First-principles data

crystal  case  method  result
the gas-phase protolysis GaF3 + (CH3)3CNH2 → Ga((CH3)3CNH)F2 + HF  -  ωB97X-D3(BJ)  newly formed Ga–N bond distance in product 1 1.79 Å; first-product Mayer bond order for the newly created Ga–N bond 1.25; Hirshfeld charge of Ga in the first product 0.69 e; H-F distance (new bond, second product) 0.93 Å; Mayer bond order of the new H-F bond in the second product 0.97
first transition state encountered when aqueous F⁻ breaks the Ga-N bond of Ga(NH2)2(NH3)-NHGa(NH2)2(NH3) (a cluster representing GaN)  3 further explicit waters, etchant at 1 mol/L, a path on which the metal first binds the new group; at this point: Ga-F forms  B3LYP-D4/C-PCM  Ga–N_LG distance (LG: leaving group) 2.035 Å; magnitude of the imaginary frequency ν‡ 104 cm⁻¹; d(Ga–F) of the forming bond 2.464 Å; angle between the forming bond and the leaving-group bond 77 deg